Computed values

Formula & Symmetry & Case & observed & Functional & Remark & Result \\
\hline
monoclinic SnGeSb₂Te₅ (010) surface & Cm & film 12.4 angstroms in thickness & - & PET-OMat-S (machine-learned potential) & - & surface energy 0.07 J/m2 \\
hexagonal Hg₂Mg₃Li₃ & P6̄m2 & - & - & DFT (PBEsol) & doubtful & density of states within about 0.4 eV of the Fermi level 0.338 states/eV per atom \\
Al & Fm-3m & Ga substituting for Al, 1 in 27 & - & PBE+D4 & doubtful: it includes the strain energy of another functional's geometry & substitution energy 0.09 eV \\
WC-type tantalum carbide (112̄0) surface & P6̄m2 & film 10.6 angstroms in thickness & TaC (Fm-3m): work function = 3.7 eV (vacuum work function) & DFT (PBEsol) & - & work function 4.12 eV \\
α-tungsten monoboride (110) surface & - & film 6.6 angstroms in thickness & - & DFT (PBEsol) & - & surface energy 2.68 J/m2 \\
monoclinic sodium hydroxide (110) surface & - & film 9.4 angstroms in thickness & - & DFT-LDA & doubtful: it includes the strain energy of another functional's geometry & surface energy 0.28 J/m2 \\
orthorhombic Al₂GaSb₂As (100) surface & Imm2 & film 8.6 angstroms in thickness & - & DFT (PBE) & - & ionization potential 4.93 eV \\
L12-ordered PtFe₃ (111) surface & - & film 4.3 angstroms in thickness & - & vdW-DF-cx & - & density of states within about 0.2 eV of the Fermi level 1.202 states/eV per atom; spin polarisation near the Fermi level -63.09 %; largest spin moment on one atom 2.973 μB \\
cubic lanthanum hexaboride (LaB₆) & Pm3̄m & (110) slab, film 8.8 angstroms in thickness & - & DFT (PBE) & - & mean distance to the nearest neighbour 1.871 Å; distance between the film's outermost nuclei 7.599 Å; shortest distance between two atoms 1.657 Å \\
monoclinic GaAlPSb & Pm & - & - & DFT (PBE) & - & elastic Debye temperature 323.1 K \\
orthorhombic Mo₂ZrN₃ & Cmc2₁ & - & - & DFT-LDA & - & density of states within about 0.4 eV of the Fermi level 0.317 states/eV per atom \\
rhombohedral NbSSe & R3m & nanosheet, 3 monolayers & - & PBE+D3(BJ) & doubtful & work function 5.83 eV \\
GeSi2C2Sn & I-4m2 & (100) surface, 5.2 Å film & - & r2SCAN meta-GGA & - & mean distance to the nearest neighbour 2.014 Å; distance between the film's outermost nuclei 4.553 Å; shortest distance between two atoms 1.829 Å \\
tetragonal Ti₄CaSrBa₂O₁₂ & I4/mmm & - & - & BLYP & doubtful & hole mass (harmonic mean over directions) 1.293 m_e \\
Li3PS4 & I-42m & (100) surface, 8.4 Å film & - & DFT-LDA & - & electron affinity 3.79 eV \\
monoclinic GeSiO₄ (010) surface & Pc & film 10.2 angstroms in thickness & - & DFT (PBEsol) & - & surface energy 1.30 J/m2 \\